Computed values

Vanadium at the C position in orthorhombic Si2CN4 [#41] was studied in DD-RSH-CAM (remark: the carriers may be the host's own; a charge may not be stable; this method missed its lab check), where its highest stable charge equals 2 e and its lowest stable charge equals -4 e.
the entrance-channel complex of the protolysis TaI5(g) + (CH3)3CNH2(g) → Ta((CH3)3CNH)I4(g) + HI(g) (2S+1 = 1) was studied in PW6B95-D3(BJ)//ωB97X-D3(BJ) (remark: not checked against measurements), where its enthalpy at 298 K relative to the separated reactants equals -112.0 kJ/mol.
the reaction SiH3N(CH3)2* → SiH2N(CH3)2* + H* on Si-terminated PtSi(011) (axes b < a < c) precovered with 5.1 F per nm² (1.58 nm² cell) was studied in optB88-vdW//rev-vdW-DF2 (remark: the same calculation in rev-vdW-DF2 missed its lab check on clean surfaces' barriers; the surface itself rearranges; the layer rearranges into a higher form than its reference, and a lower one may exist; DFT didn't follow the whole path), where its activation barrier from the adsorbed reactant equals 0.43 eV and its energy of the transition state less that on the clean surface, both relative to the gas equals 0.65 eV.
Cu_i in amorphous Ti37Al27C36 (initially placed in the largest voids and relaxed, averaged over sites) was studied in PBEsol on r2SCAN geometries (remark: the same calculation in r2SCAN missed its lab check; a learned potential made the glass; an estimate, as the glass settled further at some sites; other atoms move most in some hops; single hops understate the barrier to diffusion), where its solution energy at the easiest hop's saddle (against bulk Cu) equals 0.94 eV.
Vacancy-mediated migration of Ga in cubic Ta [#229] (Ta-site substitutional–vacancy pair, vacancy also on the Ta site) was studied in r²SCAN, where its Bader charge of Ga (at the transition state) equals -0.80 e, its magnetic moment of Ga (at the transition state) equals 0 μB, its relaxation volume (at the transition state) equals -10.5 Å³ and its shortest Ga-Ta distance (at the transition state) equals 2.81 Å.
Within ωB97X-D3(BJ), gaseous IrCpCl2(CO) is found to have a dipole moment of 7.89 D.
Within r²SCAN, a Zn atom (neighbours O at 1.87, 1.92 and 1.93 Å; nearest metal Ga at 3.01 Å; 2.61 Å from the defect) at an O vacancy (charge +2; the missing O was bonded to 2 Ga and 1 Zn; nearest metals Zn at 2.6 Å, Zn at 3.0 Å, Ga at 3.1 Å, Ga at 3.2 Å and Ga at 3.6 Å) in amorphous Ga-Zn mixed oxide with a molar Ga-to-Zn ratio of 2:1 (remark: not checked against measurements; a learned potential made the glass; without the cell's charged background, about 0.2 eV higher per unit of positive charge; with the core hole its sign may differ) is found to have an initial-state Zn 1s binding-energy shift (relative to its element's mean in the defect-free film) of 1.05 eV and an initial-state Zn 1s binding-energy shift (relative to the same atom without the defect) of 0.91 eV.
Within r2SCAN+rVV10 with HSE06 band edges, C on Al's site in GaAlSb2 [P-4m2] (an ordered alloy) (remark: spin-orbit coupling matters here, and is left out; this method missed its lab check) is found to have a transition level above valence band (+1/0) of 0.67 eV and a transition level below conduction band (+1/0) of 0.42 eV.